Computed values

compound; theory; remark; jump rate per path along the easiest diffusion direction at 25 °C [s⁻¹]; jump rate per path along the easiest diffusion direction at 100 °C [s⁻¹]; jump rate per path along the easiest diffusion direction at 250 °C [s⁻¹]; jump rate per path along the easiest diffusion direction at 400 °C [s⁻¹]
adsorbed Ni monomer on compressively strained Pt(111) (1.5%, biaxial); transition-state theory on PBEsol with r²SCAN+rVV10's prefactor; not checked against measurements; 2.4e+08; 1.6e+09; 1.4e+10; 4.6e+10
single Ru adatom on monolayer h-BN under 1.5% of biaxial tension; transition-state theory on HSE06//r²SCAN+rVV10 with r²SCAN+rVV10's prefactor; the same calculation in r2SCAN+rVV10 missed its lab check on barriers; 5.6e+06; 8e+07; 1.7e+09; 8.9e+09